Calculated properties

We ran LDA on the (11-20) surface of Re3N (P-6m2) (7.0 Å film) (remark: doubtful: it includes the strain energy of another functional's geometry) and found that its surface energy γ is 4.22 J/m^2. We ran PBEsol on the neutral O vacancy (3-fold site) in tetragonal HfZr₂TiO₈ (P4̄2m, tetragonal) (24-atom supercell) and found that its average nearest-neighbor outward relaxation at the defect site is -0.008 Å and its largest atomic shift in the host crystal is 0.128 Å. We ran PBEsol on Al5InP3As3 (Pm) and found that its m_e* is 0.32 mₑ. When the neutral Lu vacancy in rhombohedral YLuSe₂F₂ (R3̄m, rhombohedral) (relative to the pure elements, supercell of 24 atoms) is calculated with PET-MAD-S 1.6 (machine-learned potential), the defect formation energy is 8.47 eV.